{"compound": "Sc-Zr-Rh compound Sc₄ZrRh", "space_group": "No. 123", "method": "DFT-r2SCAN", "resistivity ρ at 300 K [micro-ohm cm]": 78.5}
{"compound": "zinc blende cadmium sulphide", "system": "+1% [110] uniaxial strain", "method": "DFT-r2SCAN", "ΔE vs. the undeformed cell [meV/atom]": 0.336, "uniaxial stress (tension positive) [GPa]": 0.481}
{"compound": "ordered C₂Si₀.₅Ge₂.₅", "space_group": "No. 8", "method": "DFT-r2SCAN", "remark": "without LO-TO splitting", "maximum zone-center phonon frequency (no LO-TO splitting) [cm⁻¹]": 915}
{"compound": "double perovskite Cs2NaScBr6", "space_group": "Fm-3m", "method": "DFT-PBEsol", "remark": "without LO-TO splitting", "maximum zone-center phonon frequency (no LO-TO splitting) [cm⁻¹]": 244}